Computed values

crystal; system; method; remark; result
a single Au adatom at an A step (with a square microfacet) of Zr(0001); -; transition-state theory on r2SCAN+rVV10 with PBEsol's prefactor; "this method missed its lab check on barriers; the slab's magnetism may be an artefact; the prefactor is assumed, and may be tenfold off"; "frequency per pathway of exchange descent at the step edge at 25 °C 440000 s⁻¹; frequency per pathway of exchange descent at the step edge at 100 °C 9e+06 s⁻¹; frequency per pathway of exchange descent at the step edge at 250 °C 2.7e+08 s⁻¹; frequency per pathway of exchange descent at the step edge at 400 °C 1.8e+09 s⁻¹"
ferroelectric orthorhombic hafnia; complex formed by a Zr dopant on a Hf site and H in an interstitial position (Zr_Hf–H_i), q = +1, point group C1; HSE06 at r2SCAN's lattice; -; "hydrogen–oxygen bond distance in the defect center 0.970 angstrom; H···O distance from the defect H atom to the nearest acceptor it points toward 1.977 angstrom"
AsGaIn≡As• defect near the interface of Al2O3 on As-ended In0.5Ga0.5As(001); 1.4 Å into the In0.5Ga0.5As from interface 2, the lower As-terminated (001) face of In0.5Ga0.5As against Al2O3, total charge 0, reaction: As-H + H′2 → As-H′ + HH′; r2SCAN+rVV10; "one path at one site in one model; an end point may not be fully relaxed; not checked against measurements"; energy of the reaction end point, taking the isolated charge-neutral passivated site plus H2(g) as zero 0.04 eV
non-crystalline SiO2 bearing 4.1 fluorine atoms per nm²; "etch step (*O)2SiF2 + COF2(g) → (*O)SiF3 + *OCOF (COF2 breaking the Si-O back bond; once the site has reacted with 1 HF), Si center, neighbors before reaction F (1.56 Å), F (1.57 Å), O (1.60 Å) and O (1.60 Å), scission of the 1.60 Å bond, 1.45 nm² cell"; HSE06-D3(BJ)//r2SCAN+rVV10 with a CCSD(T) cluster correction; "r2SCAN+rVV10 missed its lab check on barriers; one patch of a glass that a learned potential made; one site of one small amorphous model; the surface is metastable, as it has a lower form"; "activation energy from the adsorbed state 2.20 eV; E(TS) − E(separated reactants) 1.84 eV; reverse activation energy 2.40 eV; overall activation barrier ΔE‡ (largest uphill difference between any state and a subsequent one) 2.20 eV"
aqueous cleavage of the Si-O bond of Si(CH3)2-O in the ring Si(CH3)2O(SiH2O)3 (a cluster model of a low-k organosilicate) by water (helped by H3PO4); 3 more waters included explicitly, 1 mol dm⁻³ etchant, proceeds directly with no adduct; r2SCAN-D4/SMD//B3LYP-D4; this method missed its lab check; "Gibbs free energy of the reactant complex relative to the separated reactants at 25 °C 19.7 kJ/mol; ΔG‡ relative to separated reactants (Si-O forming, Si-O breaking, 2 H transfers, 25 °C) 104.6 kJ/mol; G_rel of the product complex (25 °C, reference: infinitely separated reactants) 25.3 kJ/mol"
the reaction Ni(CH3C(O)CHC(CH2)O)* → Ni* + CH3C(O)CHC(CH2)O* on Ni/Si-terminated NiSi(010) (axes b < a < c); -; r2SCAN+rVV10//rev-vdW-DF2; this method puts whole depositions too far uphill; ΔEr (each adsorbed species calculated separately) -0.96 eV
wurtzite AlN:Si with 6.25% cation-site substitution and 2.08% of cation sites vacant for charge compensation; Al44Si3N48 SQS (one configuration), (0001) film strained biaxially by +3%, homogeneous +P to -P or reverse switching through the layered hexagonal structure; r2SCAN+rVV10; "this method missed its lab check; real films switch at far lower fields"; "forward-switching intrinsic Ec, from the steepest gradient of the energy–polarization path 23.5 MV/cm; backward intrinsic coercive field (maximum-slope estimate from the switching path) 23.5 MV/cm"
amorphous gallium zinc oxide with an atomic Ga:Zn ratio of 1:1; "O atom (bonded to 3 Ga and 1 Zn; to 2 Ga and 1 Zn without the defect; 3.81 Å from the defect) at interstitial H (charge -1; as a hydroxyl; nearest metals Zn at 2.2 Å, Zn at 2.3 Å, Ga at 2.4 Å, Ga at 2.5 Å and Zn at 2.6 Å)"; LAK on r2SCAN geometries; "such values missed their lab check; a learned potential made the glass; metals trap two of the electrons; includes a lasting rearrangement of the glass"; NQCC C_Q for ¹⁷O 3.60 MHz
interstitial Pd in amorphous Ta4N; atom relaxed after insertion at the largest voids, unweighted mean over sites; PBEsol on r2SCAN geometries; "the same calculation in r2SCAN missed its lab check; a learned potential made the glass; single hops understate the barrier to diffusion"; "Em of the easiest single hop 2.04 eV; saddle-point solution energy of the lowest-barrier hop vs. bulk Pd 1.29 eV"
the reaction Al(CH3)ClI* → Al(CH3)Cl* + I* on Al/Cu-terminated θ-CuAl2(101); -; optB88-vdW//rev-vdW-DF2; this method puts whole depositions too far uphill; ΔEr (each adsorbed species calculated separately) -0.07 eV
β-ZrF4 (-111) facet; ligand transfer F* + AlCl(CH3)2 → Cl* + AlF(CH3)2, which hands Cl to a top Zr atom (originally bonded to 6 F), in-plane supercell area: 1.80 nm2; transition-state theory on ωB97M-V//r2SCAN+rVV10; "r2SCAN+rVV10 missed its lab check on barriers; a barrierless path may exist; a higher saddle may lie on the way; a lower path may exist; the products lie above the transition state"; "log10(rate/s⁻¹) per free site, from the gas at 1 Torr and 350 °C 4.4; log10(k/s⁻¹) from the adsorbed state at 150 °C 4.4; log10(k/s⁻¹) from the adsorbed state at 250 °C 6.1; log10(k/s⁻¹) from the adsorbed state at 350 °C 7.3"
tetragonal STO; Re dopant on a Ti site (ReTi), charge state +2, total spin 1/2, approximate point group C1; PBEsol on HSE06 geometries; some of the distortion may be the host's own; "total spin-up minus spin-down population of the O atoms 0.30 electrons; total spin-up minus spin-down population of the Re atoms 0.49 electrons; total spin-up minus spin-down population of the Sr atoms 0.02 electrons; total spin-up minus spin-down population of the Ti atoms 0.20 electrons"
amorphous InGaZnO4 of low density (4.75 g/cm³); "O atom (bonded to 1 In, 1 Ga and 1 Zn; 3.28 Å from the defect) at an O vacancy (charge +2; the missing O was bonded to 2 Ga and 2 Zn; nearest metals Ga at 1.7 Å, Zn at 2.1 Å, Ga at 2.5 Å, Zn at 2.7 Å and Ga at 3.1 Å)"; LAK on r2SCAN geometries; "such values missed their lab check; a learned potential made the glass; includes a lasting rearrangement of the glass"; NQCC C_Q for ¹⁷O 4.34 MHz
S diffusion into the Si/Ti-terminated Ti5Si3(0001) surface; 2.1 S nm⁻², initial state: lowest-energy site ≤ 2.15 Å deep, final state: lowest-energy site 2.15–4.3 Å deep; rev-vdW-DF2 + harmonic transition-state theory; not checked against measurements; "log₁₀(k/s⁻¹) at 200 °C -25.1; log₁₀(k/s⁻¹) at 300 °C -18.5; log₁₀(k/s⁻¹) at 400 °C -13.8"
bare (110) face of RuAl; "surface Al atom (bonded to 6 Ru and 3 Al, and to Ru of the adsorbate; 0.2 Å below the adsorbate-free surface's top heavy atom; one of 2 alike) beside intact adsorbed (benzene)(1,3-cyclohexadiene)ruthenium, surface coverage 1.00 nm⁻²"; RPBE ΔSCF on r2SCAN+rVV10 geometries; "its lab check passed, but had no case like this; partly dissociated, with a bond stretched by over 18%; its calibration, in a metal, may not carry over; at best metastable, as a reacted form is lower"; binding energy of the Al 2p3/2 photoemission line (zero at the Fermi level, calibrated using one measured line) 71.62 eV
the reaction MoCl5* + SiI3* → MoCl4* + SiClI3* on Si-terminated Mo5Si3(110); -; harmonic transition-state theory on optB88-vdW//rev-vdW-DF2; "the same calculation in rev-vdW-DF2 missed its lab check on barriers; the saddle has no imaginary mode on a rigid slab; further bonds break past the saddle"; "log10 of the site-normalized forward rate constant in s⁻¹ at unit coverages, 200 °C 2.5; log10 of the site-normalized forward rate constant in s⁻¹ at unit coverages, 300 °C 4.2; log10 of the site-normalized forward rate constant in s⁻¹ at unit coverages, 400 °C 5.4"
a-InGaZnO (In:Ga:Zn = 1:3:2); "H atom (of a hydroxyl; nearest O at 0.974 and 2.16 Å; its O has Zn at 1.96 Å (which has 5 O), Zn at 2.03 Å (4 O), In at 2.56 Å (4 O)) at interstitial H (charge -1; as a hydroxyl; nearest metals Zn at 2.4 Å, Zn at 2.4 Å, Zn at 2.4 Å, Ga at 2.6 Å and In at 2.7 Å)"; r²SCAN; "such values missed their lab check, which had only other elements; a learned potential made the glass; metals trap two of the electrons, and in HSE06 such forms are almost never as stable as charge +1; includes a lasting rearrangement of the glass"; "electric quadrupole coupling constant C_Q of the ²H nucleus 0.266 MHz; EFG asymmetry parameter η 0.03"
Al-terminated γ-TiAl(110) with subsurface interstitial H; indices of the four-atom cell, the most weakly bound atom of an adsorbed layer of 10.2 H atoms/nm² (7 per cell), with the others left on the surface, most stable site up to 2.15 Å deep; BEEF-vdW on rescaled rev-vdW-DF2 geometries; the same calculation in rev-vdW-DF2 missed its lab check on pure metals; ΔE vs. H(ads) 0.43 eV
regular C-O bond near the interface of SiO2 on 4H-SiC(1-100); 0.4 Å into the amorphous SiO2 from interface 1, total charge 0, reaction: C-O + HF → C-F + H-O; HISS + transition-state theory with a kT/h prefactor; "one path at one site in one model; may include a change elsewhere in the stack; not checked against measurements"; "log10 of the forward rate constant (s⁻¹) from the ZPE-corrected barrier at 125 °C -15.1; log10 of the forward rate constant (s⁻¹) from the ZPE-corrected barrier at 400 °C -3.4; log10(k_rev/s⁻¹) with zero-point energy correction at 125 °C 0.1; log10(k_rev/s⁻¹) with zero-point energy correction at 400 °C 5.6"
a Si vacancy near the interface of Si4O5N2 on Si(001); 0.6 Å into the Si from interface 2, at a site bonded to 2 O + 2 Si; r²SCAN; "one site in one model; a nearby site is lower; a lower state of another sort isn't counted; the defect moves or rebonds away from this site; includes a wider rearrangement of the stack; the carrier is trapped on other atoms nearby; its rebonding leaves an atom further out short of a bond; the same calculation in HSE06 missed its lab check"; spacing of the (q/q−1) and (q+1/q) charge transition levels, U_eff = ε(q/q−1) − ε(q+1/q), at q = 0 1.67 eV
Al(CH3)2* on acac-precovered NiAl(110) (mixed Al–Ni termination, 2.4 acac ligands/nm²); 1.64 nm² cell, acac: acetylacetonate; RPBE//rev-vdW-DF2; "the same calculation in rev-vdW-DF2 missed its lab check on clean surfaces; the clean surface's cell may differ in width"; shift in adsorption energy vs. the clean surface (positive if weaker) 0.42 eV
O vacancy with added F near the amorphous Hf0.5Zr0.5O2/amorphous SiO2 interface; distance from interface 1 into the amorphous Hf0.5Zr0.5O2: 0.3 Å; r²SCAN; "one site in one model; shallow levels aren't counted; includes a wider rearrangement of the stack; its depth differs with its charge"; "energetically favored charge state with the Fermi level at the top of the valence band of amorphous Hf0.5Zr0.5O2 1 e; equilibrium charge state at EF = EC in a-Hf0.5Zr0.5O2 -1 e"
vapor-phase ligand metathesis of Ta(CH3O)2(CH3)3 with Al(CH3)3 giving Ta(CH3O)(CH3)4 and Al(CH3O)(CH3)2; -; transition-state theory with Eckart tunneling on PBE0-D3(BJ)//ωB97X-D3(BJ); not checked against measurements; "log₁₀ of the second-order rate constant (cm³ molecule⁻¹ s⁻¹) in the infinite-pressure limit at 100 °C -18.3; log₁₀ of the second-order rate constant (cm³ molecule⁻¹ s⁻¹) in the infinite-pressure limit at 200 °C -17.4; log₁₀ of the second-order rate constant (cm³ molecule⁻¹ s⁻¹) in the infinite-pressure limit at 300 °C -16.8; log₁₀ of the second-order rate constant (cm³ molecule⁻¹ s⁻¹) in the infinite-pressure limit at 400 °C -16.4"
w-aluminum nitride; complex formed by a C dopant on a N site and a Ti dopant on an Al site (CN–TiAl), charge -1, Cs symmetry, atom: the defect's C, with 3 Al and 1 Ti as neighbours; r²SCAN; -; "highest single-atom vibrational wavenumber with all other atoms frozen 772 cm^-1; Einstein wavenumber along the intermediate principal axis (all other atoms fixed) 754 cm^-1; Einstein wavenumber along the softest principal axis (all other atoms fixed) 698 cm^-1"